DFT results

Cu3SnO4 [I-42m] was studied in r2SCAN+U, where its V/N equals 12.8 A^3/atom.
Fe6Ge5 [C2/m] was studied in r²SCAN, where its V/N equals 13.2 A^3/atom.
Within r2SCAN+rVV10, C14H8Cl2N2O4 [P-1] is found to have a V/N of 10.5 A^3/atom.
Within r²SCAN, DyZn3P3 [P63/mmc] is found to have a V/N of 19.3 A^3/atom.
Within r2SCAN+U, Sr3Cr2ZrO9 [C2] is found to have a V/N of 12.1 A^3/atom.
Within r²SCAN, La2IrGa7 [P-4m2] is found to have a V/N of 19.7 A^3/atom.
Ba2CmSbO6 [R-3] was studied in r²SCAN, where its V/N equals 15.7 A^3/atom.
Li2NiP2 [P4/mbm] was studied in r²SCAN, where its V/N equals 13.4 A^3/atom.
SrCa2F7 [Cm] was studied in r²SCAN, where its V/N equals 13.3 A^3/atom.
YSc4Ru5 [P4/mmm] was studied in r²SCAN, where its V/N equals 16.9 A^3/atom.
Co2PdPt [P4/nmm] was studied in r²SCAN, where its V/N equals 13.2 A^3/atom.
Within r2SCAN+rVV10, Rb3TlTh2S6 [C2/m] is found to have a V/N of 30.5 A^3/atom.
Sc3CoSn2 [Pnma] was studied in r²SCAN, where its V/N equals 21.1 A^3/atom.
Within r²SCAN, Mg8Ir [I4/mmm] is found to have a V/N of 19.9 A^3/atom.
Within r²SCAN, CaPdSi3 [I4mm] is found to have a V/N of 17.6 A^3/atom.
BaSr2Ga4 [Immm] was studied in r²SCAN, where its V/N equals 30.3 A^3/atom.